First-principles data

With PBEsol, we obtain for wurtzite AlN doped with 25% Y on the cation sites, with the dopants aligned in continuous columns along the c axis (no applied stress, Al₃₆Y₁₂N₄₈ supercell, polarization reversed uniformly by way of the layered hexagonal phase) (remark: the same calculation in r2SCAN+rVV10 missed its lab check; real films switch at far lower fields) an intrinsic coercive field from the path's steepest slope (forward) of 27.3 MV/cm and an intrinsic coercive field from the path's steepest slope (backward) of 27.3 MV/cm.

With r2SCAN+rVV10, we obtain for the etch step (*Si)2SiBr2 + H(g) → (*Si)SiHBr2 + *Si• (H• breaking the Si-Si back bond; once the site has reacted with 1 Br2) on Si(100)-(2×1), with one Br on each dimer atom (1.18 nm² cell) (remark: includes the strain of a crowded layer; one ligand starts as a bridge to another atom; other bonds change too) a zero-point correction to the reaction energy (from the separated reactants to the product) of 0.19 eV.

Calculations on solid C17H45GeN3Si4 (SMILES CC(C)(C)C1=[N+]([Si](C)(C)C)[Ge-]([N]([Si](C)(C)C)[Si](C)(C)C)[N]1[Si](C)(C)C) (P21/c phase, molecular solid, 4 formula units in each primitive cell) with PBE0-D4//rev-vdW-DF2 (remark: the same calculation in rev-vdW-DF2 missed its lab check on differences between like compounds) yield a static sublimation energy (no vibrations) of 115.8 kJ/mol, a sublimation enthalpy at 298 K (estimated as the static energy minus 2RT) of 110.8 kJ/mol and a D4 dispersion part of the static sublimation energy of 136.9 kJ/mol.

Calculations on the reaction Si-N + H2S → Si-SH + H-N of one molecule with one Si-N bond in Si₃₆N₂₂C₂₈H₅₄ model of a-SiCN:H at 39 at% H (at one 1.79 Å bond picked for a low product, with the attacked Si bonded to 4 N, and the leaving N to 3 Si at angles of 112° and 127° to the bond, in the product) with r2SCAN+rVV10 (remark: the glass is a bond-switching model) yield a distance from the attacked Si to the leaving N of 3.22 Å, a distance from the attacked Si to the molecule's S of 2.19 Å, a distance from the molecule's S to the transferred H of 5.02 Å and a distance from the leaving N to the transferred H of 1.01 Å.

With r2SCAN+rVV10 on rev-vdW-DF2 geometries, we obtain for an ordered monolayer of the amine C8H19N (R-NH2 → RNH2*, R = octyl) on (1̄11) face of bare monoclinic ZrO₂ (remark: this kind of calculation missed its lab check) a packing density with the lowest energy per molecule (out of 2.25 and 4.51) of 2.25 molecules/nm².

With PBE0-D3(BJ)//ωB97X-D3(BJ), we obtain for the gas-phase reaction Zr(N(CH3)2)4 + HOSiH2OSiH2OH → Zr(OSiH2OSiH2OH)(N(CH3)2)3 + HN(CH3)2 (path: proton relay through the neighboring OH; second reactant: a molecular model of a pair of neighbouring silanols; surface modeled: silica) (remark: not checked against measurements; the direct proton transfer may be lower) an activation enthalpy at 298 K (from separated reactants, singlet path) of -74.8 kJ/mol.

With rev-vdW-DF2, we obtain for the reaction Co(acac)* → Co* + acac* on Co/Si-terminated CoSi(100) (acac: acetylacetonate) (remark: this method puts whole depositions too far uphill) a reaction energy (each species adsorbed separately) of 0.49 eV.

Calculations on Cl substituting for Al at the coincidence interface of Al-terminated θ-CuAl2(001) with two sheets of graphene (one solute atom in 1.08 nm², cells matched 3:20 at the surfaces, in-plane twist 15°, graphene strains 3.5% and -0.4%) with RPBE+D4 (remark: not checked against measurements; an idealized interface, with no sites tried inside the graphene; the solute relaxes over 1 Å off that site) yield a segregation energy from a substitutional site in bulk CuAl2 (negative if bound) (most stable site) of -2.49 eV.

Calculations on the reaction (EtCp)* → cyclo[C(CHCH3)CHCHCHCH]* + H* on Si-terminated IrSi(011) (axes b < a < c) with optB88-vdW//rev-vdW-DF2 (remark: the same calculation in rev-vdW-DF2 missed its lab check) yield an activation barrier from the adsorbed reactant of 0.49 eV.

With r2SCAN, we obtain for an In atom (bonded to 6 O; to 5 O without the defect; 2.67 Å from the defect) at interstitial H (charge -1; as a hydroxyl; nearest metals Zn at 2.5 Å, In at 2.5 Å, Zn at 2.6 Å, Zn at 2.6 Å and In at 2.7 Å) in a-InGaZnO (In:Ga:Zn = 1:1:4) (remark: such values missed their lab check, which had only other elements; a learned potential made the glass; it may ionize in a larger cell; metals trap two of the electrons, and in HSE06 such forms are almost never as stable as charge +1; includes a lasting rearrangement of the glass) a quadrupole coupling C_Q of ¹¹⁵In of 84 MHz and a field-gradient asymmetry η of 0.49.

Calculations on an O atom (neighbours Zn at 1.94 Å (which has 4 O), Zn at 1.95 Å (4 O), Zn at 2.04 Å (4 O), In at 2.23 Å (3 O); 3.5 Å from the defect) at an O vacancy holding one H (charge -1; as H on metal; the missing O was bonded to 1 In, 1 Ga and 1 Zn; nearest metals In at 1.7 Å, Zn at 1.8 Å, Ga at 2.3 Å, In at 3.7 Å and In at 4.2 Å) in amorphous InGaZnO4 of low density (4.75 g/cm³) with LAK on r2SCAN geometries (remark: such values missed their lab check; a learned potential made the glass; metals trap two of the electrons, and in HSE06 such forms are almost never as stable as charge +1) yield a quadrupole coupling C_Q of ¹⁷O of -1.98 MHz and a field-gradient asymmetry η of 0.24.

With r2SCAN+rVV10, we obtain for (Y, Li) co-doped anatase TiO₂ (2 Y_Ti + 2 Li_i in 8 f.u.) (lowest-energy config. found, stress = 0, SG P1̄, ideal anatase axes, a ≤ b) (remark: not checked against measurements; the anatase cell is partly reconstructed) a lattice constant a of 3.686 Å, a lattice constant b of 3.820 Å, a lattice constant c of 10.829 Å, a volume per formula unit of 37.70 Å³ and a largest deviation of a cell angle from 90° of 8.5 degrees.

Calculations on the recoil ejection of H from the surface of amorphous SiO2 with 2.1 OSiMe3 and 2.1 OH per nm² (PKA: outermost H with 1 H–C bond to the surface, E_PKA = 4.964 eV, direction: outward normal, cell: 1.45 nm², temperature: 0 K, one trajectory) with r2SCAN molecular dynamics (remark: a learned potential made the glass) yield a magnetic moment within the H's atomic spheres (at 1.86 fs) of 0.00 μB, a magnetic moment within the H's atomic spheres (at 4.44 fs) of 0.00 μB, a magnetic moment within the H's atomic spheres (at 8.74 fs) of 0.32 μB, a magnetic moment within the H's atomic spheres (at 20 fs) of 0.37 μB and a magnetic moment within the H's atomic spheres (at 42.08 fs) of 0.38 μB.

With B2GP-PLYP-D3(BJ)//ωB97X-D3(BJ), we obtain for cleavage of the OsBr₂–Br bond in gas-phase OsBr₃ (remark: not checked against measurements) a bond dissociation energy at 0 K of 2.71 eV.

Calculations on the initial uptake of tetrakis(tert-butoxo)hafnium with no inhibitor on bare platinum(111) versus amorphous HfO₂, OH coverage 6.7 nm⁻² (precursor pressure of 10 Pa) with transition-state theory on r2SCAN+rVV10 (no better than guessing on published processes) (remark: this method missed its lab check on sticking probabilities; first steps on ideal surfaces, not a film's selectivity; one patch of a glass that a learned potential made; this approach missed its lab check on selectivity; uptake on Pt(111) may be too high) yield a log10 of the uptake rate on Pt(111) over that on HfO2 (150 °C) of 0.0, a log10 of the uptake rate on Pt(111) over that on HfO2 (250 °C) of 0.0 and a log10 of the uptake rate on Pt(111) over that on HfO2 (350 °C) of 0.0.

With ωB97M-V//r2SCAN+rVV10, we obtain for the reaction Hf(OCH3)3* + F* + CH3OH(g) → Hf(OCH3)4* + HF(g) at a top Hf atom (originally bonded to 5 F and 1 O) on amorphous HfO₂ (6.7 F nm⁻²) (A = 1.19 nm² per surface cell) (remark: not checked against measurements; one patch of a glass that a learned potential made; the surface is metastable, as it has a lower form) a reaction energy of the ligand's uptake of 0.25 eV.